ordered AlSb<sub>0.5</sub>As<sub>0.5</sub> in P-4m2, #115, C interstitial defect (C<sub>i</sub>), an ordered alloy by DD-RSH-CAM → C–As nearest-neighbour bond length for charge +1 1.82 Å, C–As nearest-neighbour bond length for charge 0 1.83 Å, C–As nearest-neighbour bond length for charge -1 1.91 Å